First-principles data

compound & symmetry & functional & result \\
\hline
Ca2LaSi6 & P6/mmm, hexagonal & r2SCAN meta-GGA & mean Bader basin volume V_Bader of Ca 14.1 Å³; mean Bader basin volume V_Bader of La 22.4 Å³; mean Bader basin volume V_Bader of Si 22.9 Å³ \\
TlUWO6 & Imma, orthorhombic & r2SCAN+U & mean Bader basin volume V_Bader of Tl 36.2 Å³; mean Bader basin volume V_Bader of U 15.5 Å³; mean Bader basin volume V_Bader of W 8.5 Å³; mean Bader basin volume V_Bader of O 15.7 Å³ \\